- trigonal indium gallium nitride In3GaN4 in P3m1, biaxial ε_∥ = +3.6%, (10-10) plane: vdW-DF-cx computed electronic band gap 0.00 eV
- tetragonal zinc titanium cobalt carbide ZnTiCo6C2 in P4/mmm: r2SCAN meta-GGA (remark: doubtful) DOS near E_F (about ±0.2 eV) 0.375 states/eV per atom
- hexagonal niobium carbide NbC2 in P6/mmm: revPBE mean atomic volume 9.2 Å^3/atom
- SiGe in Imm2, +1.6% uniaxial strain along [100]: Tersoff (force field) mean atomic volume 21.5 Å^3/atom
- monoclinic Cd4SSe2Te in Pm: PBE+rVV10L computed electronic band gap 0.41 eV
- triclinic SiGeO4 in P1, under an applied pressure of 2 GPa: SCAN electron band mass 0.57 m0
- monoclinic gallium scandium nitride GaSc5N6 in Cm: PET-MAD-S 1.6 (machine-learned potential) mean atomic volume 13.0 Å^3/atom
- trigonal mercury telluride HgTe in P3221: optB88-vdW computed smallest direct gap 0.489 eV; vs experimental value: HgTe (zincblende, F-43m): band gap 0.0 eV (298 K, zero-gap, direct)
- rhombohedral lithium tantalum cobalt oxide Li4TaCo3O8 in R-3m: HSE06 hybrid DFT (remark: doubtful: the gap is so narrow that the bands may be crossed or inverted) computed electronic band gap 0.13 eV
- CrSBr, nanosheet, in-plane uniaxial ε = +2.4%, ⊥ shortest lattice translation: WC IP 6.01 eV
- tetragonal hafnium zirconium niobium selenide Hf2ZrNbSe8 in P-4m2: MACE-MPA-0 (machine-learned potential) mean atomic volume 23.5 Å^3/atom
- rhombohedral CdHgSTe in R3m, biaxial ε_∥ = +1.5%, (0001) plane: WC computed electronic band gap 0.00 eV